Simulation summary

We ran r²SCAN on the point defect Mo_Ta in barium titanium tantalum oxide (Ba2TiTaO6) [Fm-3m] (1 out of 4) and found that its density of states within about 0.4 eV of the Fermi energy is 0.164 states/eV per atom and its maximum local spin moment is 1.597 μB. We ran r²SCAN on the point defect C_N (site 6 of 7) in hafnium titanium chromium nitride (Hf2Ti2Cr3N7) [R3m] (C doping level: 4.76%) (remark: doubtful) and found that its density of states within about 0.4 eV of the Fermi energy is 0.269 states/eV per atom, its degree of spin polarisation around EF is -28.48 %, its total spin moment per cell is 19.8 μB and its maximum local spin moment is 2.358 μB.